formula & symmetry & case & method & remark & electron work function [eV] \\
\hline
orthorhombic Pt₃Si & - & (100)-oriented surface, 5.5 Å thick & r2SCAN+rVV10 & - & 5.2 \\
Ti₂MoC₃ & Pnma, #62 & (001)-oriented surface, 9.1 Å thick & r2SCAN & - & 4.1 \\
AgAl₃ & P4/nmm, #129 & (110)-oriented surface, 10.2 Å thick & mBEEF & - & 4.6 \\
Y₆Ru₅Ag & Immm, #71 & (001)-oriented surface, 7.2 Å thick & HSE06 & - & 3.8 \\
ZrTiSn & P4/nmm & (101) surface, 10.6 Å film & r2SCAN+SOC & - & 2.8 \\
Mg₆Pt₅Ag & P2/m, #10 & (001)-oriented surface, 20.5 Å thick & vdW-DF3-opt2 & - & 4.5 \\
ordered InSbSe₁.₅Te₁.₅ & C2/m, #12 & 2D sheet, thickness 1 layer & LDA & doubtful & 5.5 \\
ordered TiNiGe₀.₅Si₀.₅ & Pmc2₁, #26 & (110)-oriented surface, 9.7 Å thick & r2SCAN & - & 5.1 \\
Cr₈Rh & I4/mmm, #139 & (101)-oriented surface, 10.8 Å thick & HISS & - & 3.8 \\
Ta₂WB₂ & P4/mbm, #127 & (100)-oriented surface, 15.2 Å thick & PBEsol & - & 4.4 \\
ScAu2Si & Cmcm & (001) surface, 13.9 Å film & PBEsol & - & 4.8 \\
CaMnSb₂ & P4/nmm, #129 & (100)-oriented surface, 10.7 Å thick & r2SCAN & not the ground state; doubtful & 4.1 \\